With transition-state theory on HSE06-D3(BJ)//r2SCAN+rVV10, we obtain for the reaction O-W(NtBu)2(NMe2)* → O-WH(NtBu)2* + MeN=CH2 (β-hydride elimination; following O-H* + W(NtBu)2(NMe2)2 → O-W(NtBu)2(NMe2)* + HNMe2; the grafted W is bonded to one O of the surface) on OH-terminated α-cristobalite SiO2(101) with 4.9 OH nm⁻² as single silanols (cell area 1.63 nm²) (remark: not checked against measurements) a log₁₀ k at 100 °C (barrier crossing, k in s⁻¹) of -19.4, a log₁₀ k at 200 °C (barrier crossing, k in s⁻¹) of -12.7, a log₁₀ k at 300 °C (barrier crossing, k in s⁻¹) of -8.3 and a log₁₀ k at 400 °C (barrier crossing, k in s⁻¹) of -5.2.